S in place of one Ni atom in the top plane of the ferromagnetic Ni(100) surface, S shifts off the site during geometry optimization; r2SCAN+rVV10 on rescaled rev-vdW-DF2 geometries (remark: the same calculation in rev-vdW-DF2 missed its lab check on pure metals); S-for-Ni replacement energy (reservoirs: gaseous H₂S minus H₂, ferromagnetic bulk Ni) -2.03 eV; impurity segregation energy, E(this site) − E(same site type 5.2 Å deep) -2.54 eV